* AlMe3 adsorbed on bare C54-TiSi2(001), coverage 0.64 per nm², intact: rev-vdW-DF2 (remark: the thin slab distorts; the surface is metastable, as it has a lower form; a bond of the surface opens) shortest bond length between an C atom of the adsorbate and an Ti atom of the surface 2.35 Å
* CH2CHCH adsorbed on N/Ti-terminated TiN(100): rev-vdW-DF2 closest C(ads)–Ti(surf) contact 2.12 Å, longest intra-adsorbate C-H bond length 1.11 Å, largest C-C bond length inside the adsorbate 1.50 Å